Simulation summary

rhombohedral Mg3Zn4O7 in R3m, rhombohedral, +2% isotropic strain within the (0001) plane
functional: PBEsol
remark: doubtful
mean electronic relative permittivity: 4.196
long-wavelength refractive index (mean over directions): 2.048

monoclinic Sr3Ca3GeO8 in C2/m, monoclinic
functional: r²SCAN
mean electronic relative permittivity: 3.404
long-wavelength refractive index (mean over directions): 1.845

orthorhombic SrPb3Te4 in Cmmm, orthorhombic
functional: r²SCAN
mean electronic relative permittivity: 14.50
long-wavelength refractive index (mean over directions): 3.808

rhombohedral MgSiS3 in R-3, rhombohedral
functional: r²SCAN
mean electronic relative permittivity: 6.488
long-wavelength refractive index (mean over directions): 2.547

monoclinic Fr2Na3Cl5 in C2/m, monoclinic
functional: r2SCAN+D3(BJ)-ATM
mean electronic relative permittivity: 2.464
long-wavelength refractive index (mean over directions): 1.570

monoclinic K2ThSnS4 in P2/m, monoclinic
functional: r²SCAN
mean electronic relative permittivity: 5.450
long-wavelength refractive index (mean over directions): 2.334

rhombohedral LuSc3O6 in R3, rhombohedral
functional: HLE16
mean electronic relative permittivity: 4.295
long-wavelength refractive index (mean over directions): 2.072
birefringence (extraordinary less ordinary index): -0.076

monoclinic silver gallium disulfide in C2/m, monoclinic
functional: PBEsol
remark: doubtful: it relaxed to a cell whose proportions differ from the given one's by over 8%
mean electronic relative permittivity: 8.618
long-wavelength refractive index (mean over directions): 2.936
measured: AgGaS2 (chalcopyrite, I-42d): electronic permittivity 5.7, refractive index 2.4 (mid-infrared)

trigonal CaMg5As4 in P-3m1, trigonal
functional: PBEsol
remark: doubtful
mean electronic relative permittivity: 10.03
mean lattice thermal conductivity at 300 K: 2.667 W/(m K)
lattice thermal conductivity across the c axis at 300 K: 2.684 W/(m K)
lattice thermal conductivity along the c axis at 300 K: 2.632 W/(m K)
mean lattice thermal conductivity at 300 K with a single isotope of each element: 2.685 W/(m K)
long-wavelength refractive index (mean over directions): 3.167

monoclinic Cd2SbAsS4Br2 in Cm, monoclinic
functional: EV93
mean electronic relative permittivity: 7.138
long-wavelength refractive index (mean over directions): 2.672

monoclinic AlGaSb2O8 in P2, monoclinic
functional: r2SCAN+D3(BJ)
mean electronic relative permittivity: 3.954
long-wavelength refractive index (mean over directions): 1.988

monoclinic Al2TeS2 in Cc, monoclinic
functional: r2SCAN+D3(BJ)
mean electronic relative permittivity: 5.774
long-wavelength refractive index (mean over directions): 2.403

monoclinic barium divanadate in C2/m, monoclinic
functional: r2SCAN+D3(BJ)
mean electronic relative permittivity: 3.338
long-wavelength refractive index (mean over directions): 1.827

orthorhombic potassium metatantalate in Amm2, orthorhombic
functional: PBEsol
mean electronic relative permittivity: 5.458
long-wavelength refractive index (mean over directions): 2.336
measured: KTaO3 (Pm-3m): electronic permittivity 4.592; KTaO3 (cubic perovskite, Pm-3m): refractive index 2.24 (at 633 nm, 298 K)

trigonal SrZnAsH in P3m1, trigonal
functional: PBEsol
remark: doubtful
mean electronic relative permittivity: 10.76
long-wavelength refractive index (mean over directions): 3.281

trigonal dilithium hexafluorozirconate in P-31m, trigonal
functional: r²SCAN
mean electronic relative permittivity: 2.267
long-wavelength refractive index (mean over directions): 1.506
birefringence (extraordinary less ordinary index): 0.009

Cu2CdTiS4 in I-42m
functional: N12
remark: doubtful
mean electronic relative permittivity: 9.665
long-wavelength refractive index (mean over directions): 3.109

trigonal Ti2Si3C5 in P3m1, trigonal
functional: PBEsol
remark: doubtful
mean electronic relative permittivity: 11.77
mean lattice thermal conductivity at 300 K: 77.93 W/(m K)
lattice thermal conductivity across the c axis at 300 K: 105.1 W/(m K)
lattice thermal conductivity along the c axis at 300 K: 23.53 W/(m K)
mean lattice thermal conductivity at 300 K with a single isotope of each element: 85.36 W/(m K)
long-wavelength refractive index (mean over directions): 3.431

ZnCdHfO4 in Amm2
functional: LDA
mean electronic relative permittivity: 4.912
long-wavelength refractive index (mean over directions): 2.216

monoclinic IrSbP in P21/c, monoclinic
functional: PBEsol
remark: doubtful
mean electronic relative permittivity: 19.30
long-wavelength refractive index (mean over directions): 4.393

tetragonal HgZn4S5 in I-4, tetragonal
functional: r²SCAN
mean electronic relative permittivity: 5.964
long-wavelength refractive index (mean over directions): 2.442

orthorhombic ScInZnSe3 in Cmcm, orthorhombic
functional: r²SCAN
mean electronic relative permittivity: 8.813
long-wavelength refractive index (mean over directions): 2.969

rhombohedral GaAl3BP5 in R3m, rhombohedral, +2% biaxial (0001) strain at constant perpendicular cell length
functional: r²SCAN
remark: doubtful
mean electronic relative permittivity: 8.571
long-wavelength refractive index (mean over directions): 2.928

Li2Ba2ZrSe3S2 in C2/m
functional: PBEsol
remark: doubtful
mean electronic relative permittivity: 6.838
long-wavelength refractive index (mean over directions): 2.615